Calculations on Sc3Ge5 (Fdd2) with r2SCAN meta-GGA yield a dNN(Ge–Ge) of 2.52 angstrom and a first-neighbor distance r(Sc–Ge) of 2.79 angstrom. Calculations on monoclinic Fe2TaS3 (P21/m) with r2SCAN+rVV10 yield a compression modulus of 40 GPa.